Calculated properties

gaseous P(NH2)(NHtBu)2 (name: aminobis(tert-butylamino)phosphine) was studied in binary-encounter-Bethe (BEB) theory on G0W0 levels//ωB97X-D3(BJ) (remark: not checked against measurements), where its electron-impact TICS at 70 eV equals 35.6 Å², its electron-impact TICS at 100 eV equals 34.5 Å², its electron-impact TICS at 200 eV equals 27.1 Å², its electron-impact TICS at 500 eV equals 15.8 Å² and its electron-impact TICS at 1000 eV equals 9.51 Å². the protolytic elimination of CH₄ from In(CH₃)₃ + PH₃ to form In(CH₃)₂(PH₂) in the gas phase was studied in CCSD(T)//ωB97X-D3(BJ) (remark: the same calculation in ωB97M-V missed its lab check on activation energies; its basis overbinds saddles with such heavy atoms, so the barrier is probably too low), where its activation enthalpy at 298 K relative to the separated reactants on the singlet surface equals 107.6 kJ/mol. A missing hafnium atom paired with tungsten substituting for hafnium (V_Hf–W_Hf) in m-HfO₂ (net spin 1 μB at charge -1 and 0 μB at charge -2) was studied in DD-r2SCAN + one-dimensional multiphonon theory with HSE06 coupling (remark: one charge is never the lowest (negative U); the host also self-traps holes; from an extrapolated curve; near or past the s-wave limit, so it only shows fast capture; such values missed their lab check badly, and real capture can be far faster), where its σ_p (direct multiphonon, 300 K, q = -2) equals 1.8e-13 cm². a shorted capacitor of wurtzite Al0.67Sc0.33N (0001) between Ti-ended TiN(111) electrodes (8 cation planes thick, ordered alloy with zigzag chains of the rarer cation, rock-salt TiN strained to fit the film, abrupt single-domain model, with 1 N removed and 1 O added for each outermost cation at its top interface, polarized toward the top interface) was studied in PBEsol with a finer k-mesh on r2SCAN+rVV10 geometries (remark: not checked against measurements; the electrode is strained by up to 5.6%; includes any change in the interface's reconstruction), where its change in total energy upon N replacement at the stoichiometric interface, relative to N₂ and O₂ at 0 K, uncorrected equals -2.43 eV per N replaced. the reaction Co(Me-amd)2* → Co(CH3NC(CH3)NCH2)(Me-amd)* + H* on Co/Si-terminated CoSi(100) precovered with 14.1 Si per nm² (1.56 nm² cell, Me-amd: N,N'-dimethylacetamidinate) was studied in r2SCAN+rVV10//rev-vdW-DF2 (remark: the same calculation in rev-vdW-DF2 missed its lab check on clean surfaces' barriers; the surface itself rearranges; the slab's lower magnetic state isn't used; may be bound too weakly, as this method favours another spin), where its activation barrier relative to the adsorbed reactant equals 1.44 eV and its E_TS − E(gas-phase reactant) equals -2.39 eV. Within r2SCAN on PBEsol geometries, the amorphous phase of Ru₄₈Si₁₂N₄₀ (melt-quenched) (remark: some light atoms bonded to each other; not fully relaxed; a learned potential made the glass) is found to have a density of states at the Fermi level of 0.52 states/(eV atom). Within r2SCAN+rVV10, TaCl5 adsorbed on bare bixbyite In2O3(111) (coverage 0.56 per nm², intact) (remark: partly dissociated, with a bond stretched by over 18%; at best metastable, as a reacted form is lower in r2SCAN+rVV10) is found to have a net QTAIM charge of the adsorbate of -0.21 e and a change in vacuum level on adsorption of 0.68 eV. Within RPBE, a 2-atom Al cluster on clean TiSi₂(001) in the C54 structure (lowest form found, unreacted with the surface) (remark: the same calculation in r2SCAN+rVV10 missed its lab check; the thin slab distorts; the surface is metastable, as it has a lower form) is found to have an E_f/atom, referenced to the bulk metal of 0.09 eV and a mean adsorption energy per atom relative to free atoms (positive = exothermic) of 3.07 eV.